Q: What does r2SCAN+rVV10 give for RbTmS₂ [R3̄m]?
A: The electron effective mass is 0.52 mₑ.

Task: estimate the r²SCAN result for BaP₈ [P1̄].
Answer: electron effective mass 0.70 mₑ

Q: What does r²SCAN give for Li₂O₂ [P6̄m2]?
A: The electron effective mass is 0.70 mₑ.

Q: What does r2SCAN+rVV10 give for PrPoCl [P4/nmm]?
A: The electron effective mass is 0.40 mₑ.

Task: estimate the r2SCAN+U+rVV10 result for CsK₂VCl₆ [R3].
Answer: electron effective mass 24.00 mₑ

Q: What does r2SCAN+U give for V₂O₂F₃ [P1̄]?
A: The electron effective mass is 3.80 mₑ.

Task: estimate the r²SCAN result for Rb₂Cu(CO₃)₂ [C2/m].
Answer: electron effective mass 2.80 mₑ

Task: estimate the r²SCAN result for Pb₂TiO(SeO₃)₂ClF [P2₁].
Answer: electron effective mass 2.30 mₑ

Task: estimate the r2SCAN+rVV10 result for CsLiBeBr₄ [P2₁/m].
Answer: electron effective mass 0.35 mₑ

Task: estimate the r2SCAN+rVV10 result for C₂₄H₁₂Br₂F₈N₆O₂ [P1̄].
Answer: electron effective mass 34.00 mₑ

Q: What does r²SCAN give for AgN₃O₄ [Pbca]?
A: The electron effective mass is 6.40 mₑ.

Task: estimate the r²SCAN result for NaLi₂CoH₆ [P3̄m1].
Answer: electron effective mass 0.70 mₑ

Q: What does r²SCAN give for BaSbS₂F [P4/nmm]?
A: The electron effective mass is 0.18 mₑ.

Task: estimate the r2SCAN+U result for cubic Cr₃B₇O₁₃Br boracite.
Answer: electron effective mass 30.00 mₑ

Q: What does r²SCAN give for Ag₂Hg₂Te₃O₁₂ [P2₁/c]?
A: The electron effective mass is 0.37 mₑ.

Task: estimate the r²SCAN result for KCd₄V₃O₁₂ [Cc].
Answer: electron effective mass 3.70 mₑ